Calculated properties

Crystal	Symmetry	Case	Functional	Remark	Formation energy per atom [eV/atom]	experimental value
intermetallic Ni2Cu3Al2	R3m, #160	-	PBE	doubtful: it includes the strain energy of another functional's geometry	-0.1	-
intermetallic TaNbW2	C2/m, #12	C2/m ordered phase, 44% dissimilar pairs	PET-OMAD-S (machine-learned potential)	-	0.0	-
W3VO8	C2/m	-	LDA	doubtful: it includes the strain energy of another functional's geometry	-2.4	-
TaNb3O8	P2/m	-	LDA	-	-3.0	-
B-type yttria	-	-	PBEsol	-	-3.7	Y2O3 (Ia-3): formation enthalpy -1905.3 kJ/mol, or -3.9494 eV/atom (298 K)
SiSn	Fm-3m	-	PBE+SOC	doubtful: it includes the strain energy of another functional's geometry	0.4	-
Mg2PCl	P3m1, #156	-	PET-MAD-S 1.6 (machine-learned potential)	-	-1.3	-
Hf2SiN4	Fd-3m, #227	-	MACE-MPA-0 (machine-learned potential)	-	-1.4	-
barium mercury phosphide BaHg2P2	I4/mmm, #139	-	PW91	-	-0.6	-
Cd3SeTe2	P-3m1, #164	-	PET-OMAD-S (machine-learned potential)	-	-0.3	-
HfWO5	I4mm	-	PBEsol	doubtful: it includes the strain energy of another functional's geometry	-2.6	-
V6BC3	Amm2, #38	-	PBEsol	-	-0.6	-
titanium tin selenide TiSn2Se6	P-3m1, #164	-	rev-vdW-DF2	doubtful: it includes the strain energy of another functional's geometry	-0.6	-
sodium lithium copper telluride NaLiCu2Te2	P-3m1, #164	-	WC	-	-0.5	-
HfSTe	R3m, #160	-	LDA	doubtful: it includes the strain energy of another functional's geometry	-1.1	-
W2MoO9	Cmmm	-	PBE	-	-2.1	-